{"formula": "GePd2", "sg": "P31m", "case": "Ni_Ge (site 1 of 2), 1 in every 9 substituted", "xc": "LDA", "remark": "doubtful: it includes the strain energy of another functional's geometry", "energy of substitution [eV]": 2.71}
{"formula": "hexagonal Ga2S3", "case": "Ti_Ga (site 1 of 2), 1 in every 12 substituted", "xc": "MACE-MPA-0 (machine-learned potential)", "energy of substitution [eV]": -1.25}
{"formula": "Al3Ga4InSb8", "sg": "R3m", "case": "Cd_Ga (site 4 of 4), 1 in every 16 substituted", "xc": "PET-OMat-S (machine-learned potential)", "energy of substitution [eV]": 0.48}
{"formula": "Ba2V3O9", "sg": "P21", "case": "W substituting for V (site 2 of 3), 1 in 6", "xc": "SCAN+rVV10", "remark": "doubtful: it includes the strain energy of another functional's geometry", "energy of substitution [eV]": 1.55}
{"formula": "Hf5ZrTi2N4", "sg": "P1", "case": "F substituting for N (next to 3 Hf, 2 Ti and 1 Zr), 1 in 12", "xc": "PET-MAD-S 1.6 (machine-learned potential)", "energy of substitution [eV]": 0.34}
{"formula": "ScZn3InO6", "sg": "R3m", "case": "Au substituting for Zn (site 3 of 3), 1 in 9", "xc": "LDA", "remark": "doubtful: it includes the strain energy of another functional's geometry", "energy of substitution [eV]": 4.63}
{"formula": "Pb5Se2Te3", "sg": "C2/m", "case": "Na substituting for Pb (next to 6 Se), 1 in 15", "xc": "PBEsol", "energy of substitution [eV]": -0.49}
{"formula": "CaF2-type CoSi2", "case": "Ir_Si, 1 in every 32 substituted", "xc": "PBEsol", "remark": "doubtful", "energy of substitution [eV]": 1.14}
{"formula": "Ag2GaGeSr", "sg": "I4mm", "case": "Cu_Ag, 1 in every 10 substituted", "xc": "r2SCAN+SOC", "remark": "doubtful: it includes the strain energy of another functional's geometry", "energy of substitution [eV]": 0.06}
{"formula": "Ca2Pt9Sr", "sg": "C2/m", "case": "Hf_Ca, 1 in every 6 substituted", "xc": "PBEsol", "energy of substitution [eV]": 0.53}
{"formula": "F3Na", "sg": "R-3m", "case": "O_F (4-fold site), 1 in every 24 substituted", "xc": "SevenNet-0 (machine-learned potential)", "energy of substitution [eV]": 0.77}
{"formula": "HfSTe", "sg": "P2_1/m", "case": "N_S, 1 in every 8 substituted", "xc": "r2SCAN+D3(BJ)", "remark": "doubtful", "energy of substitution [eV]": 0.75}
{"formula": "thortveitite-type Ge2In2O7", "sg": "C2/m", "case": "Pd_Ge, 1 in every 6 substituted", "xc": "PET-OMAD-S (machine-learned potential)", "energy of substitution [eV]": 6.17}
{"formula": "CaHf4S8", "sg": "R-3m", "case": "W substituting for Hf (site 1 of 2), 1 in 8", "xc": "OFR2", "remark": "doubtful: it includes the strain energy of another functional's geometry", "energy of substitution [eV]": 3.60}
{"formula": "ordered Ge1.5Si1.5C2", "sg": "Imm2", "case": "P_Ge (site 1 of 3), 1 in every 15 substituted", "xc": "PET-OMat-S (machine-learned potential)", "energy of substitution [eV]": 0.74}
{"formula": "Ti5Sn3", "sg": "P63/mcm", "case": "Mn substituting for Ti (15-fold site), 1 in 20", "xc": "mBEEF", "remark": "doubtful: it includes the strain energy of another functional's geometry", "energy of substitution [eV]": 0.81}
{"formula": "Pd3PtSr2", "sg": "R-3m", "case": "Ga_Pt, 1 in every 4 substituted", "xc": "PBEsol", "energy of substitution [eV]": -0.13}
{"formula": "α-AuTi", "case": "Mg_Ti, 1 in every 16 substituted", "xc": "r2SCAN+SOC", "remark": "doubtful: it includes the strain energy of another functional's geometry", "energy of substitution [eV]": 0.85}
{"formula": "monoclinic MoO4Zn", "case": "Si_Mo, 1 in every 4 substituted", "xc": "r²SCAN", "remark": "doubtful: two programs disagree under PBEsol", "energy of substitution [eV]": 2.48}
{"formula": "Cl4K2RbTl", "sg": "P2/m", "case": "S_Cl (next to 3 K, 1 Rb and 2 Tl), 1 in every 16 substituted", "xc": "HSE06", "energy of substitution [eV]": 3.07}
{"formula": "Ge2IrSr", "sg": "C2/c", "case": "Na_Sr, 1 in every 8 substituted", "xc": "PBEsol", "energy of substitution [eV]": 1.83}
{"formula": "Ir5Mo2Pt", "sg": "Amm2", "case": "Ti_Mo (site 2 of 2), 1 in every 8 substituted", "xc": "GAM", "remark": "doubtful: it includes the strain energy of another functional's geometry", "energy of substitution [eV]": -1.69}
{"formula": "Sr2RuZnO6", "sg": "C2/m", "case": "Na substituting for Sr, 1 in 8", "xc": "PBEsol", "remark": "doubtful: two programs disagree under PBEsol", "energy of substitution [eV]": 3.99}
{"formula": "Y2CSe", "sg": "P63/mmc", "case": "N substituting for C, 1 in 8", "xc": "r²SCAN", "energy of substitution [eV]": -2.40}